Simulation summary

N replacing O near the interface of SiO2 on the polar Al0.25Ga0.75N surfaces (5.6 Å on the a-SiO2 side of interface 1, Al0.25Ga0.75N(0001) metal face, site bonded to 2 Si atoms) was studied in r²SCAN (remark: one site in one model; the same calculation in HSE06 missed its lab check), where its ε(0/-1) − E_VBM, Al0.25Ga0.75N equals 1.98 eV.
Within HSE, an N vacancy in the near-interface region of Si3N4 on polar-face Al0.25Ga0.75N (5.0 Å on the a-Si3N4 side of interface 1, Al0.25Ga0.75N(0001) metal face, site bonded to 3 Si atoms) (remark: one site in one model; includes a wider rearrangement of the stack; this method missed its lab check) is found to have an ε(+1/0) − E_VBM, Al0.25Ga0.75N of 2.62 eV, a trap level (+1/0) below E_C of Al0.25Ga0.75N of 1.10 eV, a +1/0 trap level above the valence band edge of amorphous Si3N4 of 2.08 eV, a trap level (+1/0) below E_C of a-Si3N4 of 2.36 eV, an ε(0/-1) − E_VBM, Al0.25Ga0.75N of 3.21 eV and a trap level (0/-1) below E_C of Al0.25Ga0.75N of 0.51 eV.